DFT results

Mg2STe (P3m1) (+1% biaxial strain in the (11-20) plane) was studied in MACE-MPA-0+D3(BJ) (machine-learned potential), where its lowest optical phonon at the zone centre (negative if imaginary) equals 58.74 cm⁻¹.
Within LAK, Sr2ScNbO6 (I4/m) (+3% uniaxial strain along [100]) is found to have a calculated band gap of 3.4 eV.
Ir4 Sc1 Sr1 (F-43m, #216) (+1.5% (001) biaxial strain) was studied in GGA-PBEsol, where its density equals 14.11 g/cm³, its mean distance to the nearest neighbour equals 2.763 Å, its shortest distance from Sr to its first shell of neighbours equals 3.111 Å, its longest distance from Sr to its first shell of neighbours equals 3.254 Å and its strain normal to the (001) plane equals -1.981 %.
Within r²SCAN, Ca1 O6 Ru2 Sr1 (I-42m, #121) (-2.4% (001) biaxial strain, out-of-plane dimension fixed) is found to have a mean distance to the nearest neighbour of 2.051 Å, a shortest distance from O to its first shell of neighbours of 1.944 Å and a longest distance from O to its first shell of neighbours of 1.990 Å.
Pt2Mo-type MoNi2 (Immm) was studied in GGA-PBEsol, where its lattice constant a equals 2.590 Å, its lattice constant b equals 3.613 Å, its lattice constant c equals 7.616 Å, its density equals 9.938 g/cm³, its mean distance to the nearest neighbour equals 2.519 Å and its shortest distance from Ni to its first shell of neighbours equals 2.519 Å.
Experiment gives ZnS (P63mc) a band gap of 3.84 eV (6H). Within HSE06@PBE, 6H-zinc sulphide is found to have a calculated band gap of 3.6 eV.
Within LDA, Mo4As3P (C2) (-0.5% biaxial strain in the (100) plane) is found to have a density of states within about 0.2 eV of the Fermi level of 0.648 states/eV per atom, an energy relative to the unstrained cell of 1.189 meV/atom and a mean in-plane stress, positive in tension of -2.346 GPa.
Within LDA, Ru3Cu4Al3 (Pm) (at 2.5 GPa) is found to have a volume of 12 Å³ per atom.
Co5 Fe3 (Pmm2, #25) (+1.5% uniaxial deformation along [001]) was studied in LDA, where its net magnetic moment equals 2.0 μB per atom.
zirconium titanate (I-4m2, #119) (-2% (001) biaxial strain) was studied in GGA-PBEsol, where its energy relative to the unstrained cell equals 8.446 meV/atom and its mean in-plane stress, positive in tension equals -5.189 GPa.
AgHgSbS3 (Cc) (on the lattice of AgHgAsS3) was studied in r²SCAN, where its mean distance to the nearest neighbour equals 2.445 Å and its mean distance from the Sb site to its 3 nearest neighbours equals 2.473 Å.
chalcopyrite copper indium diselenide (I-42d, #122) (under 2 GPa) was studied in GGA-PBE, where its lowest optical phonon at the zone centre (negative if imaginary) equals 53.24 cm⁻¹.